a carbon vacancy near the interface of SiO₂ with the two polar faces of 4H-SiC in model 3 (in 4H-SiC at a depth of 6.4 Å from its Si-face (0001) interface with SiO₂ (no. 1), 4 Si in the site's first shell) was studied in HSE06 (remark: one site in one model), where its net spin moment (charge state -1) equals 1 μB, its shortest distance across the vacancy, Si-Si (charge state -1) equals 2.52 Å and its largest Hirshfeld spin of one atom, on Si (charge state -1) equals 0.21 μB.

Hf on Si's site near the interface of monoclinic HfO2(001) on amorphous SiO2 (distance to interface 2 = 1.6 Å, in a-SiO₂, O coordination number 4) was studied in HSE06 (remark: one site in one model), where its net spin moment (charge state -2) equals 0.00 μB, its length of the Hf atom's shortest bond, to O (charge state -2) equals 1.902 Å and its intrinsic atomic orbital (IAO) charge of the Hf atom (charge state -2) equals 1.58 e.

Within HSE06, a •N≡Si2Ga dangling bond with an added F, near the interface of Si₃N₄ on polar-face GaN (GaN(0001)/a-Si₃N₄, Ga face, interface 1, distance 1.3 Å into a-Si₃N₄) (remark: one site in one model; the passivant doesn't stay bonded at the defect; the defect moves or rebonds away from this site) is found to have a net spin moment (charge state -2) of 0.00 μB, a length of the F atom's shortest bond, to Ga (charge state -2) of 1.973 Å and an intrinsic atomic orbital (IAO) charge of the F atom (charge state -2) of -0.51 e.

Within HSE06, a vacancy on a Si site near the interface of pseudomorphic Si on Si₀.₇₅Ge₀.₂₅(001) (distance into Si₀.₇₅Ge₀.₂₅ from interface 1: 7.6 Å, first coordination shell of 1 Ge and 3 Si) (remark: one site in one model) is found to have a net spin moment (charge state -2) of 0.00 μB and a shortest distance across the vacancy, Si-Ge (charge state -2) of 2.68 Å.

Within HSE06, missing O atom near the interface of a HfO₂ film on GaAs(110) (5.4 Å into amorphous HfO₂ from interface 1, the upper GaAs(110) face against HfO₂, site bonded to 3 Hf) (remark: one site in one model) is found to have a net spin moment (charge state +1) of 1 μB, a shortest distance across the vacancy, Hf-Hf (charge state +1) of 3.35 Å and a largest Hirshfeld spin of one atom, on Hf (charge state +1) of 0.28 μB.

Within HSE06+D3(BJ), interstitial O near the interface of amorphous HfO2 on monolayer MoS2 (0.4 Å into the monolayer MoS2 from interface 1, bonded to 3 Hf at charge +1, bonded to 3 Hf at charge -2) (remark: one site in one model; its depth differs with its charge) is found to have a net spin moment (charge state -1) of 1 μB, a length of the O atom's shortest bond, to Hf (charge state -1) of 2.152 Å, an intrinsic atomic orbital (IAO) charge of the O atom (charge state -1) of -0.56 e and a largest Hirshfeld spin of one atom, on O (charge state -1) of 0.56 μB.

Within HSE06, In_i near the a-HfO₂/a-In₃GaZn₂O₈ interface (5.3 Å into the amorphous HfO2 from interface 1, bonded to 6 O at charge +3, bonded to 1 Hf + 4 O at charge +1) (remark: one site in one model; the defect moves or rebonds away from this site) is found to have a net spin moment (charge state +2) of 1 μB, a length of the In atom's shortest bond, to O (charge state +2) of 2.094 Å, an intrinsic atomic orbital (IAO) charge of the In atom (charge state +2) of 0.72 e and a largest Hirshfeld spin of one atom, on In (charge state +2) of 0.44 μB.

N-vacancy defect near the interface between Si₂N₂O and Si(001) (distance to interface 1 = 3.3 Å, in a-Si₂N₂O, Si coordination number 3) was studied in HSE06 (remark: one site in one model), where its net spin moment (charge state +1) equals 0.00 μB and its shortest distance across the vacancy, Si-Si (charge state +1) equals 2.70 Å.

Within HSE06, Ga_Al near the a-Al₂O₃/a-In₃GaZn₂O₈ interface (distance to interface 1 = 0.3 Å, in a-In₃GaZn₂O₈, O coordination number 5) (remark: one site in one model) is found to have a net spin moment (charge state 0) of 0.00 μB, a length of the Ga atom's shortest bond, to O (charge state 0) of 1.820 Å and an intrinsic atomic orbital (IAO) charge of the Ga atom (charge state 0) of 1.10 e.

Within HSE06, a Si dangling bond (backed by three N) with P in place of the Si near the interface of Si3N4 on the polar faces of Al0.25Ga0.75N (5.1 Å into the amorphous Si3N4 from interface 2, the N face, (000-1), of Al0.25Ga0.75N against Si3N4) (remark: one site in one model) is found to have a net spin moment (charge state -1) of 1 μB, a length of the P atom's shortest bond, to N (charge state -1) of 1.673 Å, an intrinsic atomic orbital (IAO) charge of the P atom (charge state -1) of 0.65 e and a largest Hirshfeld spin of one atom, on P (charge state -1) of 0.49 μB.

Within HSE06, an O vacancy with added H near the interface of HfO2 on Si(001) (1.1 Å into the amorphous HfO2 from interface 1, the upper (001) face of Si against HfO2) (remark: one site in one model) is found to have a net spin moment (charge state +1) of 0.00 μB, a length of the H atom's shortest bond, to Si (charge state +1) of 1.553 Å and an intrinsic atomic orbital (IAO) charge of the H atom (charge state +1) of -0.24 e.

Within HSE06, O_i near the a-HfO₂/a-InGaZnO₄ interface (a-InGaZnO₄, 0.7 Å from interface 2, neighbours 1 Hf + 1 In + 1 O at q = +1, 2 Hf + 1 In at q = -2) (remark: one site in one model) is found to have a net spin moment (charge state +1) of 1 μB, a length of the O atom's shortest bond, to O (charge state +1) of 1.291 Å, an intrinsic atomic orbital (IAO) charge of the O atom (charge state +1) of -0.19 e and a largest Hirshfeld spin of one atom, on O (charge state +1) of 0.46 μB.